Simulation summary

compound	case	functional	remark	surface energy (mean of both faces) [J m⁻²]	ΔE vs. bulk rutile (P42/mnm) [meV per cation]	size of the vacuum-level shift from one face to the other [eV]
isolated slab of 6 cation layers cleaved from bulk rutile GeO2 (P42/mnm) along the (110) plane	clean surface	r2SCAN on r2SCAN+rVV10 geometries	not checked against measurements	1.19	220.8	0.00